DFT results

We ran LAK on Mg2Ni3PdAl2 (No. 107) (remark: doubtful: it includes the strain energy of another functional's geometry) and found that its formation energy from the elements is -0.44 eV per atom.